{"formula": "ordered TiPtSi0.5Ge0.5", "sg": "P-4m2", "case": "-3.6% axial strain in the [100] direction", "xc": "PET-OMAD-S (machine-learned potential)", "remark": "without LO-TO splitting", "highest zone-center phonon frequency [cm⁻¹]": 347}